Calculated properties

formula, space group, case, method, remark, result
Mn2Co, I41/amd, "(001) surface, 10.4 Å film", DFT (PBEsol), "not the ground state; doubtful: the cells may be in different spin or electronic states, so their differences needn't come from the stated change", surface formation energy 3.23 J m-2
FeIr2(1 0 0) slab, C2/m, 9.3 Å thick layer, hybrid DFT (HSE06), not the ground state, work function 4.78 eV
Ag8SeTe3, P1, "neutral Ag-site vacancy (next to 3 Ag, 1 Se and 3 Te), 24-atom cell, chemical potentials of the pure elements", DFT (r2SCAN), -, defect formation energy 0.49 eV
orthorhombic CaGeO3 perovskite, -, "Pt replacing Ca, 1 out of 8", hybrid DFT (HSE06), -, a 5.261 Å; cell length b 7.449 Å; c 5.260 Å; average nearest-neighbor distance at the 8-coordinate dopant site 2.484 Å; relative change in mean atomic volume -0.246 %
GaAl5Sb6, Pmm2, "neutral Sb-site vacancy (site 4 of 4), 48-atom cell, chemical potentials of the pure elements", MACE-MPA-0 (machine-learned potential), doubtful, defect formation energy 2.66 eV
HgTl4S2(1 0 0) slab, P-1, 15.5 Å thick layer, hybrid DFT (HSE06), -, theoretical Eg (direct) 1.804 eV
Cd2HgTe3, Cc, -, hybrid DFT (HSE06), -, atomic volume 35.4 Å3/atom
BaPdIn(10-10) slab, P-62m, 6.7 Å thick layer, hybrid DFT (HSE06), doubtful: it includes the strain energy of another functional's geometry, surface formation energy 0.56 J m-2
BaSr3Cu4O8, Cm, -, DFT (PBEsol), -, alloy formation enthalpy from the Cmcm parent compounds SrCuO2 and BaCuO2 10.75 meV per atom
Pb2SeTe(1 0 0) slab, Pmmn, 13.3 Å thick layer, DFT (r2SCAN), -, IP 4.76 eV
Ba3In2O4S2, I4/mmm, -, SevenNet-0 (machine-learned potential), -, heat of formation -1.95 eV per atom
Ba3PdSn3, P-1, "neutral Pd-site vacancy, supercell of 28 atoms", DFT (PBEsol), -, average outward breathing displacement of the defect's nearest neighbours 0.113 Å; largest host-atom relaxation distance 0.389 Å
MgLa2Al(1 1 0) slab, P4/mmm, 8.0 Å thick layer, DFT (r2SCAN), -, average nearest-neighbour interatomic distance 3.220 Å; film thickness t from the outermost nuclear positions 5.707 Å; minimum nearest-neighbour distance 3.107 Å
Sr4Pd5Zn3, P-6m2, "Au substituting for Pd (site 2 of 4), 1 in 15", hybrid DFT (HSE06), -, DOS within ~0.4 eV of EF 0.342 states/eV per atom
SrIrZnO5, C2/c, "Cd replacing Zn, 1 out of 4", optB88-vdW, doubtful: it includes the strain energy of another functional's geometry, energy of substitution 1.39 eV
Nb13Rh3, Amm2, -, DFT (PBEsol), -, DOS within ~0.4 eV of EF 0.824 states/eV per atom